When the reaction SiF4* → SiF3* + F* on Ni/Si-terminated NiSi(111) is calculated with optB88-vdW//rev-vdW-DF2 (remark: not checked against measurements), the reaction energy for separately adsorbed reactants and products is -1.06 eV. We ran PBEsol on HSE06 geometries on B incorporated on the Hf sublattice in monoclinic HfO$_{2}$ (charge +1, spin 1, about C1 symmetry, nucleus: Hf with 7 O at 2.02 to 2.34 Å, 4.03 Å from the atom with the most spin) (remark: a lower, rearranged state exists; the isotropic part lacks core polarization) and found that its ¹⁷⁷Hf Fermi contact hyperfine interaction is -12.5 MHz and its axial hyperfine constant b of hafnium-177 with A∥ = a + 2b is 0.94 MHz. When the reaction Zr* + Hacac(g) → Zr(acac)* + H* (on O) at a top Zr atom (originally bonded to 6 O) on bare monoclinic ZrO2(-111) (1.33 nm² cell) is calculated with ωB97M-V//r2SCAN+rVV10 (remark: not checked against measurements), the reaction energy of the ligand uptake step is -2.87 eV. When the reaction BCl3(g) → BCl2* + Cl* (dissociative adsorption; BCl2 goes to the Si rest atom and Cl to the Si adatom) at an adatom and the nearest rest atom (bare Si and bare Si) on clean Si(111)-2×2 with adatoms (A$_{cell}$ = 1.54 nm²) is calculated with r2SCAN+rVV10, the transition-state shift in the cell's outward dipole with respect to the surface before the reaction step is -0.40 e Å, the net charge on the reacting B atom from Hirshfeld population analysis of the transition state is 0.03 e, the net charge on the reacting Cl atom from Hirshfeld population analysis of the transition state is -0.08 e and the change in the cell's outward dipole (with the products adsorbed, from the surface before the step) is -0.10 e Å. When the reaction O-H* + O-GaEt2* → (O)2GaEt* + C2H6 (later ligand exchange; following O-H* + GaEt3 → O-GaEt2* + C2H6; the grafted Ga is bonded to one O and one OH of the surface) on β-Ga$_{2}$O$_{3}$(010), hydroxylated, terminal OH 5.8 nm⁻², bridging OH 5.8 nm⁻² (in-plane supercell area 1.37 nm²) is calculated with transition-state theory on ωB97M-V//r2SCAN+rVV10 (remark: r2SCAN+rVV10 missed its lab check on barriers), the decadic logarithm of the kinetic constant for passing over the barrier, k in s⁻¹, at 100 °C is 3.4, the decadic logarithm of the kinetic constant for passing over the barrier, k in s⁻¹, at 200 °C is 5.4, the decadic logarithm of the kinetic constant for passing over the barrier, k in s⁻¹, at 300 °C is 6.8 and the decadic logarithm of the kinetic constant for passing over the barrier, k in s⁻¹, at 400 °C is 7.8. When the gas-phase reaction Sc(OiPr)3 → Sc(OH)(OiPr)2 + propene is calculated with transition-state theory on PBE0-D3(BJ) (remark: not checked against measurements), the log10 k∞ (s⁻¹) at 200 °C is -16.9, the log10 k∞ (s⁻¹) at 300 °C is -11.6 and the log10 k∞ (s⁻¹) at 400 °C is -7.9. We ran LC-ωPBE-D3(BJ)/SMD//B3LYP-D4 on the aqueous reaction CH3C(O)OOH + SnH3(SiH3) → CH3COOH + SnH3(OSiH3) (undissociated molecules at 1 mol/L in pure water, no explicit solvent) (remark: checked against only a few measurements) and found that its reaction Gibbs energy Δ$_{r}$G at 25 °C is -420.0 kJ mol⁻¹. We ran ωB97M(2)//PBE0-D3(BJ) on the gas-phase reaction Pd(acac)2 → Pd(acac) + acac (acac: acetylacetonato) (remark: not checked against measurements) and found that its bond dissociation energy at 298 K (as an enthalpy) is 358.1 kJ mol⁻¹. When the gas-phase reaction CH2CCH2 → CH2CCH + H is calculated with rev-vdW-DF2//PBE0-D3(BJ), the heat of reaction, ΔH, at 298 K is 381.9 kJ mol⁻¹. When a freestanding (11-20)-oriented film of wurtzite ZnO (P63mc, 10 cation layers thick) (4 H$_{2}$O(ads) per side per cell, cell area 29 Å²) is calculated with r2SCAN+rVV10 (remark: not checked against measurements), the percent change in the distance between cation planes 1 and 2 with respect to the bulk (counting inward from each surface and averaging the two) is 14.1 %, the percent change in the distance between cation planes 2 and 3 with respect to the bulk (counting inward from each surface and averaging the two) is -5.7 %, the percent change in the distance between cation planes 3 and 4 with respect to the bulk (counting inward from each surface and averaging the two) is 2.8 %, the percent change in the distance between cation planes 4 and 5 with respect to the bulk (counting inward from each surface and averaging the two) is -1.7 % and the percent change in the distance between cation planes 5 and 6 with respect to the bulk (counting inward from each surface and averaging the two) is 1.5 %. We ran r2SCAN+rVV10 on hydroxylated α-Al2O3(0001), with 15.3 bridging OH per nm², after adsorbing 1.5 HCl per nm² (1.37 nm² cell) and found that its mean Bader charge (added Cl held by hydrogen bonds alone) is -0.72 e. We ran DD-PBE0 on HSE06 geometries on a complex of the H interstitial and a N vacancy in h-BN (at the measured lattice, charge -1, spin 1/2, about Cs symmetry, nucleus: H with 1 B at 1.17 Å, part of the defect, 2.28 Å from the atom with the most spin) and found that its ¹H Fermi contact coupling is 1.11 MHz, its T(¹H) (A∥ = A$_{iso}$ + 2T) is 3.97 MHz and its net spin within the atom's Voronoi cell is 0.040 electrons. We ran DFT (r2SCAN) on W on Ir's site in fcc Ir in Fm-3m (remark: the same calculation in PBEsol missed its lab check) and found that its relaxation volume is 1.4 Å3, its slope of the defect formation energy versus biaxial strain in the (111) plane (tensile positive) is -48 meV/% and its dE_f/dε (uniaxial stress ∥ [100], tensile ε > 0) is -14 meV/%. When the gas-phase reaction Al(CH3CH(CH2)CH3)Br2 → Al(CH3)Br2 + CH3CHCH2 is calculated with transition-state theory on PBE0-D3(BJ) with Lindemann falloff (remark: the same calculation in ωB97M-V missed its lab check on main-group rates), the log10 of the rate constant in s⁻¹ at 300 °C in 100 Pa of N$_{2}$ is -0.5. We ran r2SCAN-D4/SMD//B3LYP-D4 with no outer waters on the aqueous conversion of [Cd(HO2)2(H2O)4] (octahedral, singlet, ligand bound by 2 O, protonated at O ×2) to [Cd(HO2)(H2O2)(OH)(H2O)2] (square pyramidal, singlet, ligand bound by 1 O and 1 OH, protonated at O ×2 and coordinated O) (balanced by liquid water; ligand, in any protonation state: peroxide) (remark: not checked against measurements) and found that its ΔG°(25 °C) is -3.4 kJ mol⁻¹. We ran binary-encounter-Bethe (BEB) theory on Hartree-Fock orbitals with an ωB97M-V threshold on gaseous Co(CO)2(NO)(OH2) (name: aquadicarbonyl(nitrosyl)cobalt) (remark: not checked against measurements; its ionization threshold is unsure; Hartree-Fock's electronic state may differ from DFT's; spin-contaminated) and found that its total electron-impact ionization cross section Q$_{ion}$(8 eV) is 0.00793 Å², its total electron-impact ionization cross section Q$_{ion}$(10 eV) is 0.238 Å², its total electron-impact ionization cross section Q$_{ion}$(12 eV) is 0.581 Å², its total electron-impact ionization cross section Q$_{ion}$(15 eV) is 1.13 Å², its total electron-impact ionization cross section Q$_{ion}$(20 eV) is 2.62 Å² and its total electron-impact ionization cross section Q$_{ion}$(30 eV) is 6.29 Å². We ran r2SCAN+rVV10//rev-vdW-DF2 on the reaction Ru(CH2CHCH2)(cod)* → Ru(cod)* + CH2CHCH2* on Ru(0001) (cod: 1,5-cyclooctadiene) (remark: this method puts whole depositions too far uphill) and found that its reaction energy for separately adsorbed reactants and products is -0.25 eV. When a substitutional Si atom in trigonal Te (optimal growth conditions for doping, Si at -0.24 eV and Te at 0 eV on a chemical-potential scale where the pure elements are 0) is calculated with r2SCAN+rVV10 with HSE06 band edges (remark: an unsure finite-size correction; not converged with the cell's size; not checked against measurements), the energy of formation for net charge 0 with the electron chemical potential at the VBM is 1.72 eV. We ran r2SCAN-D4/SMD//B3LYP-D4 on the breaking of the Ge-Si bond in a cluster model of SiGe, GeH(SiH$_{3}$)$_{2}$-SiH$_{3}$, on reaction with HF in the aqueous phase (3 extra explicit H2O, [etchant] = 1 M, direct route, no adduct) (remark: this method missed its lab check) and found that its free energy of the pre-reaction complex with respect to the isolated reactants at 25 °C is 32.5 kJ mol⁻¹, its ΔG(TS) vs. isolated reactants at 25 °C (Ge–F formation, Ge–Si scission, 4 H transfers) is 179.4 kJ mol⁻¹ and its relative free energy of the product complex (PC) at 25 °C, with the sum of the isolated reactants set to zero is 39.9 kJ mol⁻¹. We ran PBEsol ΔSCF on r2SCAN+rVV10 geometries on a C atom (in C7H6O; bonded to H, O and C, and to O of the surface) of reacted benzaldehyde (inserted into a surface Si-O bond) on amorphous SiO$_{2}$ with a surface OH density of 4.1 nm⁻² (adsorbed at an areal density of 0.69/nm²) (remark: its lab check passed, but had no case like this; one small patch, and a learned potential made the glass; the surface is metastable, as it has a lower form; other products may be lower) and found that its C 1s BE (vs. E$_{vac}$ of the adsorbate-free surface, one-point calibration to experiment) is 293.94 eV. We ran PBEsol ΔSCF on r2SCAN+rVV10 geometries on a C atom (bonded to F and 2 C, and to Mo of the surface) of intact adsorbed hexafluorobutadiene on clean Mo(110) (adsorbed at an areal density of 0.89/nm²) (remark: its lab check passed, but had no case like this; at best metastable, as a reacted form is lower) and found that its C 1s binding energy (referenced to the Fermi level, calibrated to one measured line) is 286.09 eV. When an O atom (bonded to 3 Ga; 3.16 Å from the defect) at an O vacancy (charge 0; the missing O was bonded to 1 In and 2 Ga; nearest metals Ga at 1.6 Å, Ga at 1.8 Å, In at 2.2 Å, Ga at 3.2 Å and Ga at 3.5 Å) in amorphous oxide of In and Ga in the atomic ratio 1:2 is calculated with DFT (r2SCAN) (remark: not checked against measurements; a learned potential made the glass; with the core hole its sign may differ), the O 1s XPS binding energy shift (initial-state approximation) referenced to the mean of all O sites in the defect-free film is 0.11 eV and the O 1s BE shift (initial state only, same atom, defective minus pristine) is 0.16 eV. When SiH$_{3}$CH$_{3}$* → CH$_{3}$* + SiH$_{3}$* on the Si-terminated TiSi(210) surface (b < c < a) is calculated with r2SCAN+rVV10//rev-vdW-DF2 (remark: not checked against measurements), the reaction energy for separately adsorbed reactants and products is 0.38 eV. When the reaction CH3N(CH2)CH2O* → CH3N(CH2)CHO* + H* on Cu(111) is calculated with harmonic transition-state theory on optB88-vdW//rev-vdW-DF2 (remark: the same calculation in rev-vdW-DF2 missed its lab check on barriers), the log10 of the forward rate coefficient in s⁻¹ at 200 °C is 8.2, the log10 of the forward rate coefficient in s⁻¹ at 300 °C is 9.2, the log10 of the forward rate coefficient in s⁻¹ at 400 °C is 9.9 and the 300 °C reverse rate constant per site at unit coverages, log10(k/s⁻¹) is 6.1. We ran r2SCAN+rVV10 on r2SCAN geometries on an interstitial Co in porous organosilicate glass (SiCOH) (methyl:Si ratio 2:3) (charge state q = +1, electron chemical potential at midgap, average over the cells' most stable sites) (remark: not checked against measurements; the glass is a bond-switching model) and found that its solution energy with bulk cobalt as the reference state is 2.83 eV and its solution energy relative to a free Co atom is -2.06 eV. When a Si vacancy in hafnon (HfSiO$_{4}$) (M$_{tot}$ = 4 μ_B at q = +2, M$_{tot}$ = 3 μ_B at q = +1, metastable state at q = +1) is calculated with HISS (remark: the same atoms are lower as another defect; such values missed their lab check), the photoluminescence linewidth at 0 K for recombination of a conduction-band electron with the defect in charge state +2 is 0.55 eV. When orthorhombic Pt$_{5}$Al$_{3}$ in Pbam, no. 55 (crystal structure from r2SCAN, cell edges c, a, b in order of increasing length) is calculated with PBEsol + Boltzmann transport with a constant relaxation time (remark: the same calculation in r2SCAN missed its lab check on Hall coefficients for a constant mean free path), the normal Hall coefficient at 295 K (low field along a, negative for n-type conduction) is -7.20 ×10⁻¹⁰ m³/C, the ordinary R$_{H}$ (B ∥ b, B → 0, 295 K) is -2.28 ×10⁻¹⁰ m³/C, the ordinary Hall resistivity per unit field ρ$_{H}$/B at 295 K for weak B along c (negative for electron-like conduction) is -2.15 ×10⁻¹⁰ m³/C and the directional mean of the ordinary Hall coefficient for ω$_{cτ}$ ≪ 1 at 295 K (R$_{H}$ < 0 for electrons) is -3.88 ×10⁻¹⁰ m³/C. When the aqueous cleavage of the Si-Ge bond of Si(OSiH3)2(GeH3)-GeH3 (a cluster model of SiGe under its native oxide) by F⁻ (3 additional explicit waters, etchant concentration 1 mol/L, associative mechanism, alternative to the lowest-energy path located) is calculated with PBE0-D3(BJ)/SMD//B3LYP-D4 (remark: this method missed its lab check; ωB97M-V's barriers for Ge and SiGe are far above those from measured etch rates), the Δ‡G at 25 °C (greatest increase from the reactants or any preceding local minimum) is 59.9 kJ mol⁻¹. When gaseous 2-C4F8⁺ (doublet, cation of: (E)-octafluoro-2-butene) is calculated with ωB97X-D3(BJ), the minimum bond length d$_{min}$(C–F) is 1.269 Å, the length of the longest C–F bond is 1.324 Å, the C-C bond length (min.) is 1.417 Å and the greatest internuclear distance between two C atoms bonded to each other is 1.557 Å. We ran RPBE on an isolated Mo adatom on Co(0001) with 25% Ti in the top layer (remark: the added element's arrangement is assumed) and found that its energy change when the adatom swaps with a surface atom is 0.387 eV. When atomic N on bare a-InGaZnO$_{4}$ (areal density of adsorbates: 0.86 nm⁻²) is calculated with r2SCAN+rVV10 (remark: one small patch, and a learned potential made the glass; a bond of the surface opens), the surface deformation energy is 2.17 eV, the interaction energy of the deformed adsorbate and surface is -4.45 eV, the nonlocal correlation contribution to the adsorption energy (dispersion) is -0.06 eV, the ΔZPE of adsorption is 0.11 eV and the highest normal-mode wavenumber of the adsorbate in the harmonic approximation is 1111 cm⁻¹. When a homoepitaxial Ag adatom on Ag(111) under 1.5% biaxial compressive strain is calculated with r2SCAN+rVV10, the shortest adatom–Ag bond length at the saddle point of the hop with the lowest activation energy is 2.66 Å, the vertical distance above the clean surface's outermost atom at the saddle of the minimum-barrier hop is 2.10 Å, the Bader partial charge at the lowest-barrier hop's transition state is 0.03 e and the Hirshfeld spin moment (absolute value) of the diffusing adatom at the top of the lowest hopping barrier is 0.00 Bohr magnetons.